First-principles data

Li2O9W2Zn2 (P-3c1, No. 165)
functional: r2SCAN+rVV10
bulk modulus: 108 GPa

Cu4In9La11 (Cmmm, No. 65)
functional: r2SCAN+rVV10
formation energy: -0.5 eV/atom

Zr5AlPb2 (I4/mcm), (321) surface
functional: DFT-r2SCAN
surface energy: 1.6 J/m2

Cu3MgO14V4 (P1, No. 1)
functional: Boltzmann equation in r2SCAN+U
remark: without scattering by spins
ratio of the best direction's lattice thermal conductivity to the worst's at 300 K by the Boltzmann equation in r2SCAN+U: 1.83
lattice thermal conductivity in its worst direction at 300 K by the Boltzmann equation in r2SCAN+U: 1.02 W/(m K)
mean lattice thermal conductivity in r2SCAN+U at 300 K: 1.55 W/(m K)

Al2BeN4Si (I-42m, No. 121)
functional: r2SCAN+rVV10
magnetic moment: 0.0 μB/atom

O4PrV (I41/amd, No. 141)
functional: r2SCAN, quasi-harmonic to first order
mean linear thermal expansion at 300 K by r2SCAN: 3.4 10⁻⁶/K
mean linear thermal expansion from 300 to 1000 K by r2SCAN: 4.2 10⁻⁶/K
mean Grüneisen parameter at 300 K by r2SCAN: 0.57
thermal pressure coefficient at 300 K by r2SCAN: 1.19 MPa/K

AcAs (Fm-3m)
functional: DFT-r2SCAN
lattice thermal conductivity along a at 300 K by the Boltzmann equation in r2SCAN: 10.16 W/(m K)
lattice thermal conductivity along b at 300 K by the Boltzmann equation in r2SCAN: 10.16 W/(m K)
lattice thermal conductivity along c at 300 K by the Boltzmann equation in r2SCAN: 10.16 W/(m K)
free path beyond which half of the heat is carried at 300 K by the Boltzmann equation in r2SCAN: 49.2 nm
mean lattice thermal conductivity with one isotope of each element at 300 K by the Boltzmann equation in r2SCAN: 10.16 W/(m K)
share of the heat-carrying phonons' scattering that is by four-phonon collisions at 300 K by the Boltzmann equation in r2SCAN: 11.4 %

O4SiSr2 (Cmc21, No. 36)
functional: r2SCAN0
magnetic moment: 0.0 μB/atom

Rh4Ru (R-3m, No. 166)
functional: optB86b-vdW
formation energy: 0.0 eV/atom

CdMgS2 (Pmn21, No. 31)
functional: r2SCAN+rVV10
shear modulus: 18 GPa
Young's modulus: 50 GPa

As2Cu4Na (R-3m, No. 166)
functional: r2SCAN+rVV10
shear modulus: 23 GPa
Young's modulus: 63 GPa

CuIn3P2S2 (P-4m2, No. 115)
functional: DFT-HSE06
calculated band gap: 1.0 eV